Computed values

1. product complex of the gas-phase silylation Sc(MeCp)3 + SiH4 → Sc(MeCp)2(SiH3) + MeCpH, singlet; MeCpH: 1-methylcyclopentadiene: PBE0-D3(BJ)//ωB97X-D3(BJ) (remark: not checked against measurements) enthalpy at 298 K with respect to the infinitely separated reactants 35.0 kJ mol⁻¹
2. magnesium–yttrium neutral-atom pair in isolation, lowest-energy state found, with respect to the isolated atoms: scalar-relativistic CCSD(T) (remark: not checked against measurements) energy relative to the separated atoms at R = 0.6 Å 551.4 eV, energy relative to the separated atoms at R = 0.7 Å 326.5 eV, energy relative to the separated atoms at R = 0.8 Å 207.7 eV, energy relative to the separated atoms at R = 0.9 Å 140.5 eV, energy relative to the separated atoms at R = 1 Å 98.71 eV, energy relative to the separated atoms at R = 1.1 Å 69.81 eV
3. SiO adsorbed on Mo(110) with an O precoverage of 10.7 nm⁻², simulation cell of 1.12 nm² in the surface plane: r²SCAN+rVV10//rev-vdW-DF2 (remark: the same calculation in rev-vdW-DF2 missed its lab check on clean surfaces; the layer has a lower arrangement that the search missed) Ead (negative = bound) -3.17 eV, adsorption energy relative to that on the clean surface (positive = destabilized) 0.63 eV
4. H at the Σ13 (31-40)[0001] symmetric tilt grain boundary in hcp Ru, A = 0.83 nm² per solute: RPBE (remark: only its sign in r2SCAN was checked against measurements; the host has moments that may be an artifact) Rice-Wang change in cleavage work per impurity atom (negative when embrittling), impurity left in place on cleavage -0.59 eV
5. amorphous Al2O3 film surface with an areal OH density of 7.2/nm², MoO2Cl2 adsorbed on a full inhibitor layer of CF3C2H4SH (bound by CF3C2H4SH + OH* → C3H4SF3* + H2O; 2.7 per nm²), lateral cell area: 1.11 nm²: transition-state theory on ωB97M-V//r²SCAN+rVV10 (remark: not checked against measurements; one patch of a glass that a learned potential made; the slab has a lower form; with estimated vibrations) Arrhenius activation energy for molecular desorption (400 °C) 1.20 eV, log10 of the first-order rate constant for molecular desorption in s⁻¹ at 250 °C 5.7, log10 of the first-order rate constant for molecular desorption in s⁻¹ at 400 °C 8.3, log10 of the first-order rate constant for molecular desorption in s⁻¹ at 550 °C 9.9
6. SiH3Cl adsorbed on bare Rh(111), coverage 1.01 per nm², reacted: split into SiCl (on Rh) and 3 × H (on Rh), 3 Si-H bonds opened: vdW-DF2 (remark: the same calculation in r2SCAN+rVV10 missed its lab check) adsorption energy with surface reaction, referenced to the gas-phase molecule (exothermic negative) -2.13 eV
7. reaction MoFCl(g) → MoCl(g) + F(g): r²SCAN-D4//ωB97X-D3(BJ) (remark: not checked against measurements) 0 K bond dissociation energy 5.12 eV
8. unsupported (111) nanosheet comprising 5 cationic layers of orthorhombic Pca21-HfO2, polar axis c, with 1 × (O²⁻ added on the positive face and O²⁻ taken off on the negative face) per 45 Å² cell: r²SCAN+rVV10 (remark: not checked against measurements; the k-mesh can miss a band edge) depth of the bulk conduction band minimum below the vacuum level of the positive polar face 1.88 eV, χ (bulk CBM, P⁻ surface) 1.03 eV